delafossite ScCuO₂ (R-3m), +4.5% (0001) biaxial strain by AM05 → electron band mass 0.75 m_0
Al₆TeO₁₂ (R-3) by DFT-PBEsol → electron band mass 0.54 m_0